Relaxed structures from a DFT study of interstitial H in amorphous In-Sn oxide (In:Sn = 9:1)

They can include metastable forms and reference structures, such as a clean host or a free molecule. Learned potentials proposed many of the starting structures, and made any amorphous part.

A periodic cell (HIn54O93Sn6, charge +1), relaxed in r2SCAN:
154
Lattice="12.5936 0 0 0 12.5936 0 0 0 12.5936" pbc="T T T"
O 8.278 4.484 0.089
In 4.953 8.923 0.081
In 7.258 11.952 0.121
O 5.096 2.463 0.349
In 10.012 2.997 0.34
O 0.087 7.244 0.318
O 6.416 7.279 0.35
O 9.23 11.379 0.404
O 11.331 1.371 0.646
O 1.769 3.184 0.561
In 10.649 6.558 0.737
In 8.059 8.448 0.883
O 3.315 7.852 1.007
In 12.443 9.249 0.962
In 2.565 11.93 1.088
In 0.492 4.739 1.196
O 10.252 8.811 1.53
O 1.098 0.692 1.814
O 1.58 10.155 1.769
In 3.882 5.779 1.918
O 7.219 2.733 2.015
O 8.933 6.656 2.045
O 11.645 11.137 1.957
O 6.483 12.436 2.038
O 4.981 9.834 2.178
In 5.355 1.703 2.316
In 7.862 4.842 2.253
O 7.818 9.944 2.343
Sn 9.681 10.784 2.301
O 9.73 3.599 2.356
O 11.75 5.819 2.45
O 1.888 5.613 2.471
O 3.591 0.525 2.601
O 0.075 3.081 2.634
In 2.179 2.427 2.668
In 11.771 1.039 2.802
O 4.009 3.595 2.82
In 3.13 9.07 2.775
O 5.915 5.635 2.909
O 9.605 0.107 3.139
O 12.437 8.429 3.293
Sn 6.254 10.878 3.347
O 3.994 7.32 3.517
In 10.269 7.803 3.464
In 8.563 2.19 3.587
In 11.255 4.22 3.81
In 0.166 10.467 3.773
In 0.758 6.598 3.908
Sn 5.883 7.325 4.134
O 9.988 9.849 4.152
O 2.312 10.391 4.298
O 5.853 2.04 4.385
O 7.757 4.25 4.399
O 10.69 2.281 4.484
In 5.38 4.083 4.514
O 12.082 12.345 4.471
O 7.897 7.403 4.553
In 3.06 12.461 4.582
O 2.022 1.733 4.651
O 10.659 6.226 4.731
O 5.991 9.253 4.693
O 5.045 11.831 4.831
O 7.6 11.277 4.927
O 0.387 4.715 5.054
In 9.632 11.946 5.19
O 1.955 7.472 5.412
O 8.522 1.347 5.553
In 8.812 5.701 5.57
O 5.328 6.268 5.744
In 8.172 9.171 5.774
In 6.499 0.788 5.864
In 1.682 3.206 6.048
O 3.807 4.087 6.004
O 12.564 10.197 5.98
In 1.953 9.472 6.28
O 10.231 4.254 6.39
Sn 10.235 2.231 6.507
In 3.173 6.16 6.457
In 5.477 10.397 6.505
O 2.193 12.062 6.473
In 0.062 12.462 6.498
O 9.527 7.737 6.823
O 9.571 10.433 6.757
In 12.027 5.279 6.898
O 10.547 0.198 6.973
O 12.285 2.149 7.027
In 11.221 9.005 7.037
O 3.832 9.464 7.096
O 12.316 7.252 7.335
O 1.627 4.975 7.398
O 7.8 5.704 7.369
O 6.755 8.878 7.399
O 6.168 12.091 7.405
O 6.198 2.295 7.532
In 5.99 6.857 7.711
O 2.459 2.358 7.83
In 4.373 3.229 8.016
O 9.241 2.447 8.298
O 3.926 6.982 8.291
O 1.506 9.166 8.329
In 2.529 0.308 8.358
In 7.537 3.893 8.485
O 5.583 4.874 8.624
In 9.785 11.358 8.637
O 0.445 12.513 8.623
In 8.911 7.095 8.691
O 12.005 4.285 8.832
O 11.429 9.961 9.002
In 6.282 0.675 9.119
In 12.013 1.734 9.191
In 0.537 7.515 9.238
In 3.458 9.163 9.189
In 1.48 4.116 9.341
O 4.234 0.894 9.412
O 8.885 9.434 9.495
O 8.169 12.413 9.469
O 6.969 7.362 9.705
O 5.111 10.447 9.735
O 2.653 11.258 9.746
O 10.977 6.998 9.766
O 8.744 5.244 9.853
In 6.883 9.497 9.924
O 3.483 3.842 9.975
O 10.668 0.226 10.12
O 7.21 2.518 10.108
In 0.604 10.721 10.066
Sn 9.029 1.515 10.19
In 4.208 5.861 10.163
O 1.68 6.055 10.245
In 10.756 4.881 10.348
O 0.85 2.451 10.478
In 10.439 8.794 10.726
O 10.45 2.821 10.777
O 4.024 7.899 10.884
O 1.161 8.792 10.855
Sn 4.123 12.049 10.944
O 6 0.128 11.281
O 5.818 4.87 11.413
In 7.528 6.144 11.451
O 0.475 12.102 11.711
O 11.519 10.047 11.83
In 3.47 3.118 11.945
O 9.241 7.453 11.928
In 2.103 7.278 12.001
O 2.978 0.825 12.064
O 6.9 9.856 12.094
O 8.514 1.436 12.211
In 6.92 2.889 12.224
H 5.294 5.138 12.198
In 11.037 12.079 12.239
In 0.816 1.457 12.341
O 11.329 4.748 12.431
O 3.479 5.333 12.448
O 3.831 10.769 12.444

A periodic cell (HIn54O93Sn6, charge +1), relaxed in HSE06:
154
Lattice="12.5936 0 0 0 12.5936 0 0 0 12.5936" pbc="T T T"
O 8.281 4.486 0.124
In 4.934 8.917 0.071
In 7.244 11.937 0.166
O 5.147 2.42 0.342
In 10.034 2.962 0.308
O 0.009 7.339 0.33
O 6.417 7.307 0.358
O 1.765 3.156 0.526
O 9.218 11.496 0.548
O 11.352 1.336 0.644
In 10.654 6.53 0.752
O 3.265 7.85 0.95
In 8.073 8.43 0.927
In 12.377 9.306 1.006
In 2.661 11.895 1.114
In 0.463 4.64 1.228
O 10.209 8.835 1.596
O 1.15 0.654 1.722
O 1.584 10.15 1.765
In 3.846 5.763 1.856
O 7.266 2.686 2.059
O 8.955 6.636 2.067
O 4.885 9.931 2.083
O 11.634 11.118 2.078
O 6.486 12.414 2.077
In 5.401 1.689 2.318
O 9.816 3.524 2.306
In 7.916 4.801 2.296
O 1.849 5.638 2.4
O 7.786 9.938 2.363
Sn 9.668 10.754 2.392
O 11.755 5.772 2.453
O 3.613 0.534 2.59
In 2.185 2.367 2.643
O 0.1 3.015 2.672
O 3.932 3.625 2.722
In 11.832 0.957 2.767
In 3.139 9.034 2.76
O 5.939 5.545 3.008
O 9.663 0.017 3.311
O 12.454 8.419 3.32
Sn 6.191 10.827 3.331
O 4.014 7.256 3.393
In 10.318 7.781 3.476
In 8.641 2.206 3.611
In 11.259 4.19 3.824
In 0.262 10.463 3.774
In 0.775 6.581 3.894
Sn 5.848 7.271 4.164
O 9.919 9.749 4.226
O 2.384 10.348 4.29
O 5.723 2.156 4.39
O 8.04 4.211 4.353
O 12.579 12.448 4.372
O 10.683 2.271 4.535
In 5.108 4.113 4.45
O 7.826 7.355 4.612
O 5.748 9.21 4.57
In 3.052 12.464 4.572
O 2.202 1.82 4.659
O 10.68 6.213 4.737
O 5.071 11.9 4.776
O 7.51 11.032 5.002
O 0.397 4.711 5.07
In 9.383 11.947 5.314
O 1.985 7.478 5.387
O 8.413 1.326 5.55
In 8.848 5.68 5.59
O 5.241 6.28 5.772
In 8.248 9.086 5.776
In 6.355 0.965 5.896
O 3.727 4.139 6.031
O 12.59 10.211 5.967
In 1.677 3.21 6.071
In 2.006 9.487 6.27
O 10.271 4.264 6.44
In 5.577 10.423 6.414
O 2.209 12.063 6.445
In 0.064 12.45 6.445
Sn 10.238 2.248 6.53
In 3.132 6.195 6.52
O 9.565 10.43 6.819
O 10.556 0.212 6.871
In 12.041 5.302 6.907
O 9.573 7.728 6.863
In 11.244 9.03 7.031
O 12.262 2.165 7.099
O 3.888 9.585 7.069
O 12.336 7.278 7.313
O 6.765 8.843 7.301
O 7.796 5.708 7.373
O 6.087 12.177 7.354
O 1.628 4.982 7.45
O 6.128 2.361 7.565
In 5.994 6.873 7.7
O 2.478 2.335 7.818
In 4.322 3.291 8.045
In 2.585 0.283 8.303
O 9.169 2.466 8.254
O 3.942 7.031 8.307
O 1.582 9.125 8.315
In 7.484 3.927 8.506
O 5.542 4.921 8.629
O 0.486 12.479 8.552
In 8.915 7.086 8.708
In 9.769 11.321 8.686
O 12.027 4.426 8.866
O 11.447 9.966 8.996
In 6.271 0.678 9.114
In 3.55 9.181 9.114
In 12.07 1.638 9.199
In 0.54 7.51 9.198
O 4.239 0.872 9.425
In 1.445 4.159 9.403
O 8.164 12.457 9.408
O 8.911 9.48 9.582
O 10.939 7.007 9.744
O 7.003 7.395 9.71
O 5.167 10.432 9.744
O 2.687 11.246 9.704
O 8.723 5.245 9.873
O 3.45 3.866 10.001
In 6.925 9.5 10.024
In 0.637 10.738 9.98
O 10.632 0.237 10.063
Sn 9.015 1.552 10.135
O 7.19 2.521 10.096
In 4.177 5.892 10.203
O 1.688 6.114 10.291
In 10.731 4.883 10.352
O 0.828 2.457 10.469
O 10.451 2.821 10.739
In 10.507 8.773 10.745
O 0.937 8.815 10.826
O 3.966 7.937 10.879
Sn 4.138 12.03 10.923
O 6.018 0.073 11.284
O 5.867 4.873 11.381
In 7.538 6.157 11.482
O 0.363 12.135 11.552
O 11.371 10.084 11.939
In 3.509 3.107 11.974
In 1.996 7.429 11.978
O 9.255 7.45 11.962
O 3 0.789 12.052
H 5.273 5.094 12.136
O 6.91 9.858 12.148
O 8.539 1.469 12.157
In 6.948 2.912 12.212
In 10.964 12.112 12.191
In 0.865 1.396 12.299
O 11.34 4.743 12.422
O 3.618 5.261 12.436
O 3.787 10.733 12.374

A periodic cell (In54O93Sn6), relaxed in r2SCAN:
153
Lattice="12.5936 0 0 0 12.5936 0 0 0 12.5936" pbc="T T T"
O 8.353 4.488 0.133
In 4.952 8.912 0.084
In 7.262 11.977 0.106
O 5.128 2.294 0.298
In 10.01 2.991 0.346
O 0.055 7.291 0.285
O 6.397 7.286 0.407
O 9.237 11.379 0.375
O 1.821 3.163 0.544
O 11.348 1.378 0.635
In 10.658 6.543 0.742
In 8.054 8.44 0.897
In 12.456 9.269 0.943
O 3.291 7.866 1.004
In 2.599 11.92 1.081
In 0.528 4.71 1.182
O 10.263 8.823 1.517
O 1.126 0.694 1.789
O 1.58 10.172 1.776
In 3.928 5.824 1.855
O 11.654 11.158 1.907
O 7.22 2.751 2.036
O 6.515 12.422 2.049
O 8.955 6.663 2.071
O 4.978 9.848 2.186
In 5.379 1.686 2.305
In 7.872 4.847 2.271
Sn 9.693 10.793 2.274
O 9.748 3.597 2.371
O 11.793 5.806 2.442
O 7.839 9.93 2.365
O 1.932 5.594 2.45
O 3.615 0.494 2.606
O 0.105 3.077 2.633
In 2.208 2.411 2.65
In 11.8 1.038 2.775
O 4.041 3.573 2.757
In 3.126 9.075 2.772
O 5.911 5.636 2.928
O 9.619 0.104 3.128
O 12.468 8.414 3.283
Sn 6.263 10.863 3.361
O 3.991 7.324 3.5
In 10.3 7.826 3.46
In 8.577 2.184 3.579
In 11.268 4.216 3.808
In 0.149 10.457 3.763
In 0.799 6.575 3.887
O 10.098 9.9 4.115
Sn 5.863 7.325 4.157
O 2.312 10.377 4.305
O 5.821 2.028 4.39
O 7.755 4.255 4.409
O 12.153 12.358 4.437
O 10.699 2.263 4.469
In 5.358 4.072 4.495
O 2.064 1.741 4.643
O 7.876 7.42 4.571
In 3.064 12.45 4.58
O 10.649 6.233 4.713
O 5.951 9.253 4.72
O 7.62 11.224 4.92
O 5.054 11.826 4.853
O 0.395 4.709 5.053
In 9.626 11.919 5.172
O 1.953 7.444 5.424
O 8.513 1.33 5.535
In 8.812 5.712 5.573
O 5.302 6.285 5.769
In 8.125 9.157 5.828
In 6.484 0.789 5.873
In 1.69 3.2 6.048
O 3.798 4.093 6.001
O 12.549 10.19 5.971
In 1.939 9.453 6.269
O 10.238 4.24 6.351
Sn 10.236 2.214 6.484
In 3.162 6.157 6.517
In 5.421 10.382 6.544
O 2.201 12.051 6.473
In 0.067 12.456 6.48
O 9.501 7.729 6.838
O 9.561 10.412 6.752
O 10.547 0.176 6.935
In 12.029 5.247 6.904
O 12.293 2.133 6.984
In 11.209 8.987 7.029
O 3.809 9.379 7.11
O 12.276 7.223 7.337
O 1.609 4.959 7.419
O 7.802 5.697 7.375
O 6.72 8.864 7.434
O 6.214 12.051 7.401
O 6.187 2.269 7.521
In 5.968 6.836 7.734
O 2.467 2.354 7.826
In 4.372 3.222 8.035
O 9.277 2.427 8.289
O 1.46 9.142 8.298
In 2.506 0.313 8.362
O 3.913 6.915 8.376
In 7.552 3.884 8.505
O 5.609 4.839 8.597
In 9.787 11.347 8.629
O 0.421 12.521 8.606
In 8.893 7.073 8.717
O 11.978 4.214 8.82
O 11.411 9.942 8.996
In 6.289 0.653 9.109
In 11.992 1.769 9.163
In 3.394 9.084 9.226
In 0.471 7.528 9.252
O 4.237 0.863 9.386
In 1.483 4.142 9.383
O 8.856 9.411 9.493
O 8.185 12.394 9.46
O 6.938 7.328 9.734
O 5.062 10.38 9.714
O 2.631 11.245 9.713
O 10.939 7.01 9.778
O 8.76 5.226 9.864
In 6.851 9.47 9.934
O 3.488 3.876 9.994
In 0.588 10.719 10.049
O 10.677 0.226 10.113
O 7.222 2.466 10.072
Sn 9.032 1.497 10.2
In 4.445 5.803 10.319
O 1.393 6.016 10.333
O 0.85 2.434 10.449
In 10.779 4.88 10.358
O 10.433 2.82 10.79
O 1.281 8.81 10.812
In 10.38 8.794 10.759
O 4.048 7.844 10.914
Sn 4.11 12.01 10.917
O 6.006 0.033 11.218
O 5.904 4.749 11.425
In 7.479 6.088 11.502
O 0.478 12.095 11.69
O 11.543 10.041 11.786
O 9.212 7.429 11.946
In 3.586 3.245 12.006
In 2.095 7.232 11.979
O 2.987 0.76 12.055
O 6.908 9.849 12.1
O 8.475 1.446 12.215
In 6.898 2.981 12.179
In 11.058 12.086 12.235
In 0.884 1.443 12.299
O 11.358 4.739 12.437
O 3.373 5.384 12.422
O 3.834 10.732 12.426

A periodic cell (HIn54O93Sn6, charge -1), relaxed in r2SCAN:
154
Lattice="12.5936 0 0 0 12.5936 0 0 0 12.5936" pbc="T T T"
O 8.319 4.381 0.094
O 0.069 7.248 0.242
In 7.329 11.985 0.163
O 5.201 2.532 0.328
In 4.863 9.033 0.257
In 10.019 2.918 0.36
O 1.793 3.193 0.437
O 9.271 11.326 0.42
O 11.357 1.297 0.668
In 10.648 6.54 0.734
O 3.247 7.877 0.993
In 7.959 8.337 1.033
In 12.491 9.185 1.019
In 0.47 4.694 1.125
In 2.786 11.846 1.187
O 10.219 8.77 1.601
O 1.222 0.662 1.672
In 3.912 5.741 1.807
O 1.592 10.129 1.845
O 6.061 8.03 1.86
O 8.923 6.574 2.036
O 11.643 11.099 1.967
O 7.33 2.63 2.055
O 4.513 10.417 2.136
O 6.508 12.478 2.051
In 5.416 1.781 2.311
O 9.8 3.579 2.332
In 7.881 4.739 2.252
O 1.885 5.595 2.32
O 7.78 10.059 2.332
Sn 9.685 10.724 2.345
O 11.771 5.837 2.442
O 3.65 0.635 2.586
In 2.227 2.425 2.579
O 0.128 3.067 2.591
In 11.903 0.991 2.741
O 3.988 3.64 2.697
O 5.93 5.498 2.848
In 3.153 9.002 2.891
O 12.47 8.398 3.288
Sn 6.135 10.892 3.298
O 9.652 12.589 3.263
O 3.883 7.15 3.463
In 10.309 7.722 3.485
In 8.654 2.158 3.606
In 0.293 10.453 3.722
In 11.284 4.213 3.768
In 0.877 6.579 3.838
Sn 5.885 7.378 3.816
O 9.961 9.752 4.217
O 2.408 10.387 4.34
O 0.14 12.448 4.266
O 5.724 2.206 4.406
O 10.734 2.237 4.408
O 7.866 4.186 4.368
In 5.252 4.225 4.481
O 7.85 7.387 4.524
O 5.567 9.275 4.477
In 3.055 12.517 4.543
O 2.194 1.854 4.6
O 10.598 6.126 4.742
O 5.093 12 4.808
O 0.391 4.757 5.012
O 7.49 10.981 4.988
In 9.377 11.864 5.269
O 1.962 7.521 5.396
O 8.468 1.328 5.582
In 8.753 5.625 5.589
O 5.329 6.31 5.562
In 8.259 9.058 5.751
In 6.368 1.02 5.901
O 12.588 10.214 5.911
In 1.637 3.218 6.013
O 3.709 4.153 5.962
In 2.037 9.537 6.281
Sn 10.353 2.147 6.422
O 10.212 4.164 6.426
In 5.565 10.459 6.382
In 0.144 12.452 6.366
In 3.151 6.199 6.472
O 2.26 12.099 6.451
O 10.674 0.115 6.637
O 12.418 2.13 6.831
O 9.585 7.686 6.815
In 11.995 5.264 6.872
O 9.561 10.383 6.859
In 11.277 9.011 6.994
O 3.893 9.662 7.146
O 6.766 8.883 7.25
O 12.311 7.231 7.313
O 6.254 12.171 7.33
O 1.597 4.997 7.4
O 7.748 5.712 7.399
In 5.933 6.963 7.525
O 6.151 2.405 7.587
O 2.421 2.361 7.814
In 4.278 3.253 7.946
In 2.52 0.325 8.34
O 5.338 5.02 8.343
O 3.889 7.12 8.269
O 1.49 9.184 8.266
O 9.963 2.021 8.409
O 0.416 12.49 8.538
In 8.908 7.101 8.679
In 7.196 4.135 8.786
O 12.013 4.22 8.789
In 9.787 11.198 8.758
O 11.45 9.843 9.032
In 6.34 0.632 9.098
In 11.996 1.724 9.055
In 0.533 7.518 9.208
In 3.464 9.161 9.199
In 1.488 4.119 9.347
O 4.286 0.884 9.358
O 8.202 12.323 9.472
O 6.926 7.3 9.614
O 8.853 9.331 9.591
O 5.155 10.454 9.725
O 2.668 11.284 9.677
O 8.828 5.235 9.821
O 10.987 6.958 9.78
O 7.435 2.379 9.928
O 3.504 3.881 9.945
In 0.633 10.704 10.016
In 6.825 9.37 10.065
O 10.711 0.005 10.236
Sn 9.174 1.362 10.217
In 4.472 5.848 10.232
In 10.822 4.817 10.34
O 1.484 6.01 10.305
O 0.841 2.371 10.378
O 1.355 8.792 10.75
O 6.175 4.589 10.815
In 10.454 8.714 10.802
O 10.441 2.785 10.876
O 4.159 7.878 10.913
Sn 4.149 12.052 10.884
O 6.041 0.084 11.286
In 7.605 6.02 11.427
O 0.533 12.028 11.666
In 3.567 3.167 11.921
In 2.153 7.24 11.935
O 11.604 9.944 11.862
O 3.098 0.844 12.032
In 6.951 2.886 12.019
O 9.216 7.455 11.997
In 0.955 1.371 12.237
O 8.482 1.361 12.199
O 6.833 9.707 12.199
O 3.62 5.364 12.32
O 3.704 10.711 12.271
In 11.133 11.975 12.308
O 11.328 4.736 12.429
H 6.584 6.923 12.55

A periodic cell (HIn54O93Sn6, charge -1), relaxed in HSE06:
154
Lattice="12.5936 0 0 0 12.5936 0 0 0 12.5936" pbc="T T T"
O 8.326 4.385 0.111
In 7.328 12.075 0.199
O 5.252 2.401 0.297
O 0.03 7.308 0.31
In 10.038 2.911 0.355
O 1.804 3.131 0.436
In 4.931 9.095 0.404
O 9.236 11.432 0.522
O 11.36 1.283 0.675
In 10.678 6.504 0.764
O 3.297 7.87 0.904
In 8.027 8.365 1.037
In 0.5 4.627 1.132
In 12.397 9.228 1.067
In 2.78 11.817 1.197
O 1.229 0.624 1.647
O 10.116 8.816 1.677
In 3.917 5.725 1.792
O 1.577 10.089 1.842
O 6.15 8.002 1.854
O 8.955 6.545 2.027
O 7.343 2.612 2.092
O 11.615 11.102 2.052
O 6.465 12.465 2.064
O 4.51 10.369 2.185
In 5.428 1.772 2.327
O 9.832 3.539 2.313
In 7.913 4.718 2.261
O 1.885 5.63 2.284
O 11.804 5.755 2.429
O 7.76 10.081 2.38
Sn 9.651 10.763 2.408
O 3.65 0.612 2.578
In 2.241 2.381 2.574
O 0.155 3.026 2.604
In 11.933 0.96 2.725
O 3.99 3.616 2.668
O 5.96 5.478 2.812
In 3.106 8.967 2.89
O 9.614 0.012 3.328
O 12.382 8.4 3.291
Sn 6.135 10.89 3.331
O 3.944 7.164 3.402
In 10.187 7.747 3.528
In 8.689 2.157 3.619
In 11.295 4.189 3.771
In 0.783 6.57 3.777
Sn 5.943 7.366 3.787
In 0.276 10.432 3.758
O 7.964 4.184 4.349
O 9.928 9.779 4.277
O 2.389 10.365 4.338
O 0.139 12.435 4.261
O 5.713 2.244 4.419
O 10.744 2.252 4.429
In 5.23 4.245 4.436
O 7.923 7.407 4.506
O 5.619 9.25 4.485
In 3.071 12.506 4.539
O 2.226 1.861 4.587
O 10.602 6.125 4.709
O 5.106 12.014 4.782
O 0.401 4.749 5.024
O 7.479 10.993 5.041
O 1.942 7.523 5.273
In 9.344 11.892 5.326
O 5.434 6.232 5.464
O 8.467 1.373 5.618
In 8.781 5.612 5.599
In 8.259 9.077 5.773
In 6.371 1.12 5.936
O 3.691 4.187 5.927
O 0.018 10.196 5.944
In 1.642 3.182 6.021
In 2.047 9.479 6.266
Sn 10.376 2.171 6.43
In 3.097 6.19 6.354
In 5.605 10.507 6.369
O 2.218 12.2 6.4
In 0.142 12.457 6.353
O 10.242 4.183 6.453
O 10.695 0.151 6.607
O 12.435 2.143 6.845
O 9.571 7.702 6.841
In 12.031 5.256 6.882
O 9.562 10.406 6.903
In 11.26 9.022 7.005
O 3.818 10.054 7.129
O 6.74 8.889 7.211
O 12.306 7.236 7.286
O 6.212 12.262 7.321
O 1.631 4.985 7.426
O 7.727 5.691 7.39
In 5.941 6.949 7.449
O 6.097 2.509 7.611
O 2.467 2.331 7.802
O 3.933 7.349 7.828
In 4.231 3.358 7.933
In 2.59 0.268 8.297
O 1.574 9.087 8.27
O 10.03 2.036 8.415
O 5.251 5.125 8.437
O 0.465 12.478 8.527
In 8.907 7.081 8.684
In 7.137 4.173 8.81
O 12.039 4.27 8.806
In 9.762 11.164 8.821
In 12.037 1.681 9.034
In 3.572 9.149 9.032
O 11.462 9.86 9.026
In 6.332 0.657 9.117
In 0.531 7.481 9.172
O 4.29 0.804 9.389
In 1.479 4.134 9.398
O 8.212 12.384 9.407
O 6.97 7.31 9.603
O 10.957 6.939 9.734
O 8.883 9.348 9.667
O 2.683 11.235 9.679
O 8.822 5.225 9.819
O 5.181 10.363 9.762
O 7.43 2.39 9.909
O 3.483 3.834 9.992
In 0.65 10.721 9.971
In 6.868 9.335 10.139
O 10.685 0.018 10.234
Sn 9.176 1.394 10.181
In 10.815 4.809 10.338
O 0.798 2.379 10.393
In 4.48 5.755 10.403
O 1.455 6.025 10.352
O 3.942 7.753 10.703
O 6.228 4.58 10.828
In 10.545 8.671 10.794
O 0.984 8.792 10.782
O 10.403 2.808 10.888
Sn 4.159 11.978 10.884
O 6.055 12.578 11.263
In 7.656 6.031 11.442
O 0.469 12 11.636
In 2.07 7.402 11.888
O 3.092 0.775 12.023
In 6.976 2.911 12.022
In 3.592 3.068 11.957
O 9.274 7.432 12.016
O 11.4 9.97 11.999
In 0.964 1.315 12.213
O 8.475 1.379 12.167
O 6.848 9.677 12.241
O 3.724 10.68 12.305
In 11.069 12.001 12.29
O 11.37 4.732 12.419
O 3.748 5.218 12.374
H 6.551 6.96 12.456

A periodic cell (In54O93Sn6), relaxed in r2SCAN:
153
Lattice="12.5936 0 0 0 12.5936 0 0 0 12.5936" pbc="T T T"
O 8.478 4.583 0.048
In 4.872 8.654 0.098
O 5.152 2.386 0.17
In 10.094 2.965 0.341
O 9.149 11.504 0.317
In 7.347 12.508 0.266
O 12.588 7.293 0.359
O 11.39 1.316 0.611
O 1.849 3.006 0.593
In 10.678 6.451 0.754
In 12.402 9.29 0.938
In 7.994 8.384 1.028
O 3.215 7.788 1.054
In 0.571 4.594 1.22
In 2.931 11.734 1.336
O 10.044 8.931 1.557
O 6.106 7.957 1.821
O 1.541 10.113 1.806
O 1.176 0.497 1.87
O 7.221 2.815 1.896
O 11.564 11.167 1.944
In 3.813 5.737 1.994
O 8.97 6.625 2.043
O 6.434 0.065 2.111
In 7.916 4.821 2.214
O 7.637 10.23 2.151
Sn 9.569 10.877 2.233
In 5.33 1.909 2.302
O 9.756 3.506 2.359
O 11.744 5.645 2.427
O 1.821 5.596 2.544
O 4.424 10.481 2.452
O 0.111 2.963 2.631
O 3.65 0.664 2.727
In 11.785 0.937 2.731
In 2.178 2.298 2.713
O 3.971 3.58 2.824
O 5.902 5.508 2.87
In 3.026 8.98 2.862
O 9.539 0.178 3.087
O 12.326 8.461 3.22
Sn 6.15 11.025 3.35
In 10.174 7.925 3.462
In 8.495 2.194 3.605
O 3.941 7.281 3.6
In 0.139 10.482 3.724
In 11.301 4.09 3.827
Sn 5.956 7.413 3.799
In 0.567 6.586 3.904
O 9.814 9.955 4.122
O 7.887 4.303 4.337
O 2.215 10.395 4.346
O 6.078 2.149 4.361
O 7.98 7.489 4.436
O 10.729 2.186 4.486
In 5.486 4.18 4.541
O 12.008 12.311 4.474
O 6.011 9.319 4.592
In 3.034 12.424 4.625
O 1.969 1.674 4.727
O 10.827 6.402 4.699
O 7.543 11.433 4.922
O 5.022 11.93 4.917
O 0.425 4.646 5.052
In 9.639 11.998 5.168
In 8.941 5.774 5.428
O 1.822 7.453 5.404
O 8.546 1.384 5.599
O 5.451 6.317 5.564
In 8.106 9.265 5.692
In 6.514 0.774 5.886
O 3.857 4.147 5.972
O 12.502 10.181 5.963
In 1.727 3.196 6.075
O 10.358 4.272 6.214
In 3.233 6.241 6.343
In 1.874 9.46 6.281
Sn 10.304 2.238 6.492
In 5.389 10.404 6.488
O 2.202 12.015 6.53
In 0.088 12.49 6.481
O 9.461 7.779 6.747
O 9.513 10.462 6.749
In 12.138 5.236 6.895
O 10.581 0.206 6.964
O 12.354 2.125 7.043
In 11.158 9.018 7.009
O 3.786 9.345 7.005
O 7.889 5.588 7.196
O 6.724 8.935 7.334
O 1.716 4.989 7.407
O 12.155 7.206 7.405
O 5.967 12.116 7.441
O 6.173 2.289 7.515
In 6.108 6.844 7.517
O 2.565 2.336 7.839
In 4.403 3.323 7.957
O 9.319 2.574 8.248
O 4.053 6.939 8.233
O 1.477 9.069 8.323
In 2.577 0.274 8.415
In 7.568 3.84 8.372
O 5.697 4.888 8.55
In 9.134 6.791 8.503
In 9.759 11.413 8.617
O 0.479 12.474 8.607
O 12.059 4.19 8.797
O 11.384 9.895 8.987
In 3.444 9.008 9.127
O 8.18 0.074 9.191
In 6.224 0.682 9.158
In 12.109 1.683 9.265
In 0.419 7.503 9.282
In 1.542 4.108 9.366
O 7.24 7.268 9.41
O 4.213 0.797 9.599
O 5.086 10.229 9.708
O 2.675 11.138 9.719
O 8.884 5.093 9.769
O 10.895 6.985 9.807
In 6.876 9.328 9.798
O 8.816 9.86 9.777
O 3.576 3.944 9.982
In 0.61 10.642 9.998
O 10.62 0.25 10.064
Sn 9.037 1.623 10.105
O 7.184 2.572 10.078
In 4.532 5.84 10.173
In 10.914 4.834 10.372
O 1.275 5.944 10.367
O 1.022 2.375 10.499
In 10.306 8.818 10.727
O 10.544 2.78 10.766
O 3.917 7.719 10.877
O 1.13 8.747 10.873
Sn 4.168 11.811 10.975
O 6.134 12.327 11.227
In 7.721 6.203 11.26
O 5.989 5.153 11.543
O 0.368 12.104 11.493
O 6.787 8.508 11.845
O 11.436 10.034 11.839
In 3.524 3.314 12.004
In 2.008 7.157 12.003
O 9.287 7.41 12.001
In 6.905 3.234 12.135
In 10.995 12.092 12.131
O 3.081 0.446 12.24
O 8.485 1.608 12.155
In 1.044 1.215 12.375
O 11.447 4.676 12.434
O 3.952 10.487 12.431
O 3.247 5.336 12.549
